{"compound": "bcc niobium metal", "system": "Sc_Nb center", "method": "RPBE", "remark": "the same calculation in PBEsol missed its lab check", "diagonal component of the isotropic elastic dipole tensor, P11 = P22 = P33 (positive for lattice expansion) [eV]": 4.4}
{"compound": "rocksalt tantalum monocarbide", "space_group": "Fm-3m, no. 225", "system": "Au_Ta center", "method": "DFT (PBEsol)", "remark": "not checked against measurements", "diagonal component of the isotropic elastic dipole tensor, P11 = P22 = P33 (positive for lattice expansion) [eV]": 8.1}